parkerite-type Bi2Ni3S2 by r2SCAN meta-GGA => ρ 8.49 g/cm^3, energy relative to competing phases -10 meV/atom, E_coh 3.81 eV atom⁻¹, N(EF) 0.29 per eV per atom [measured: Bi2Ni3S2 (parkerite, Pmc21): density 8.4 g/cm³]
MnPd2Y (No. 225) by r2SCAN meta-GGA => maximum atomic magnetic moment μ_max 4.35 μ_B, saturation magnetization 0.73 T, abs(P(EF)) 7 %, energy of the lowest non-ferromagnetic order relative to the ferromagnetic state 20.1 meV per magnetic atom